Simulation summary

Within r2SCAN meta-GGA, NiAsSe (P2_1/c, No. 14) is found to have a magnetization M of 0.1 μB per atom.
Within r2SCAN+U, HgNiF2 (Fdd2, No. 43) is found to have a magnetization M of 0.0 μB per atom.
C6H16Cl2CuN8O2S2 (P2_1/c, No. 14) was studied in r2SCAN+rVV10, where its magnetization M equals 0.0 μB per atom.
Na2CaNpCl8 (P2/m, No. 10) was studied in r2SCAN+U, where its magnetization M equals 0.2 μB per atom.
Ta3FeRu4 (Pmmm, No. 47) was studied in r2SCAN meta-GGA, where its magnetization M equals 0.0 μB per atom.
Within r2SCAN meta-GGA, La7Pd2Ag2 (Imm2, No. 44) is found to have a magnetization M of 0.0 μB per atom.
Within r2SCAN meta-GGA, HfTiFe2Co2Al2 (P-4m2) is found to have a magnetization M of 0.0 μB per atom.
Ba3CrPu2O9 (P3m1, No. 156) was studied in r2SCAN+U, where its magnetization M equals 0.3 μB per atom.